Calculated properties

RhPtAl2 in P4/mmm, neutral Al-on-Pt antisite, under -2.25% of biaxial strain in the (001) plane, 32-atom cell by GGA-PBEsol => average displacement of first-nearest-neighbor atoms away from the defect site 0.065 angstrom, maximum host-atom displacement Δr$_{max}$ 0.201 angstrom
TaNb$_2$WO$_8$ (010) in Cmm2, no. 35, 3.5 Å thick by GGA-PBE (remark: doubtful) => electronic density of states near the Fermi level (within about 0.2 eV) 0.398 states/eV per atom
Sn$_2$Ge$_5$Si$_5$ in Pm, no. 6, P substitutional on Si (site 3 of 5), 1 out of 10 by RPBE (remark: doubtful: it includes the strain energy of another functional's geometry) => substitutional energy 0.0 eV
GeSiO$_4$ in I4$_1$md, no. 109 by r²SCAN => volume per atom 9 Å³ per atom